First-principles data

According to DFT-LDA, the (110) CsCl-type cobalt aluminide surface (8.0-Å-thick slab) (remark: doubtful: it includes the strain energy of another functional's geometry) has a surface formation energy of 2.6 J m-2.
According to DFT-LDA, the (11-20) KYS<sub>2</sub> surface (R-3m) (10.1-Å-thick slab) (remark: doubtful: it includes the strain energy of another functional's geometry) has a surface formation energy of 0.9 J m-2.
According to DFT (PBEsol), the (11-20) wurtzite beryllium oxide surface (5.4-Å-thick slab) has a surface formation energy of 1.6 J m-2.
At the r2SCAN meta-GGA level, the (010) Te<sub>2</sub>GeO<sub>6</sub> surface (P2<sub>1</sub>/c) (6.9-Å-thick slab) (remark: doubtful: it includes the strain energy of another functional's geometry) shows a surface formation energy of 0.7 J m-2.
According to WC, the (110) surface of tetraindium triselenide (In<sub>4</sub>Se<sub>3</sub>) (Pnnm) (9.3-Å-thick slab) (remark: doubtful: it includes the strain energy of another functional's geometry) has a surface formation energy of 0.4 J m-2.
At the PET-OMat-S (machine-learned potential) level, the (100) surface of PtNiSi2 (Pmn21) (5.3 Å film) shows a surface formation energy of 1.5 J m-2.
According to PET-MAD-S 1.6 (machine-learned potential), the (010) TiIrSi<sub>2</sub> surface (P2<sub>1</sub>/m) (8.0-Å-thick slab) has a surface formation energy of 1.5 J m-2.
At the r2SCAN+rVV10 level, the (11-20) ordered W<sub>0.5</sub>Mo<sub>0.5</sub>N surface (P-6m2) (5.7-Å-thick slab) (remark: doubtful: it includes the strain energy of another functional's geometry) shows a surface formation energy of 2.3 J m-2.